Zn3PBrI2 (Pm), neutral V(I) defect (3-fold site), 28-atom cell, from the pure elements by SOGGA11 (remark: doubtful: it includes the strain energy of another functional's geometry) -> defect formation enthalpy ΔHf 1.84 eV
Ti3Co2Ga3 (P31m), neutral Ga(Ti) defect, 24-atom cell, from the pure elements by DFT (r2SCAN) -> defect formation enthalpy ΔHf 1.55 eV
Ba2Pd3AgSb4 (P-4m2), neutral H(i) defect, 30-atom cell, from the pure elements by optB88-vdW (remark: doubtful: it includes the strain energy of another functional's geometry) -> defect formation enthalpy ΔHf 0.43 eV
Ni3Ag3Sn2 (Pmm2), neutral Ni(Sn) defect (site 2 of 2), 32-atom cell, from the pure elements by DFT (r2SCAN) -> defect formation enthalpy ΔHf 1.00 eV